r2SCAN run on Ag2Cr3NbS8 (P2/m) finished: formation energy = -0.84 eV/atom
r2SCAN+rVV10 run on C10H8Cl2HgN2S2 (C2/c) finished: mean Bader basin volume (N) = 14.2 Å³, mean Bader basin volume (H) = 6.6 Å³, mean Bader basin volume (Hg) = 22.1 Å³, mean Bader basin volume (C) = 10.1 Å³, mean Bader basin volume (S) = 24.4 Å³, mean Bader basin volume (Cl) = 34.4 Å³